First-principles data

Formula; Space group; Case; Theory; Result
potassium gold arsenide (K3Au3As2); R-3m, #166; neutral arsenic vacancy defect, 32-atom cell; HSE06; "theoretical maximum bandgap in the neighbourhood of the Fermi energy 1.469 eV; theoretical highest occupied to lowest unoccupied eigenvalue gap 0.000 eV"
cobalt nickel telluride (Co2NiTe6); P-31m, #162; 2D sheet, 2 layers; LDA; density of electronic states g(E) within roughly 0.2 eV on either side of the Fermi level 0.465 states/eV per atom
francium manganese chloride (Fr2MnCl4); I4/mmm, #139; oxygen substitutional on chlorine (next to 2 Mn), 1 in 16; PBEsol; "net magnetic moment of the simulation cell (spin only) 1 μ_B; maximum site-projected spin moment 4.356 μ_B"
F5 O1 Sn2; C2/m, #12; nitrogen substitutional on oxygen, 1 in 4; r2SCAN; substitution energy E_sub 4.7 eV